First-principles data

Sc₄C₃ (space group I-43d)
functional: PBEsol
volume: 13.0 A^3/atom

GeAs4Se7 (space group P-3m1)
functional: r2SCAN+rVV10
Wulff shape elongation: 1
degree of flatness of the equilibrium particle shape: 1.7
percentage of total facet area from the dominant form in the equilibrium morphology: 39 %
⟨γ⟩_Wulff: 0.262 J m⁻²
E_f of a 5 nm nanoparticle: -0.060 eV per atom
equilibrium crystal shape (ECS) sphericity Ψ: 0.88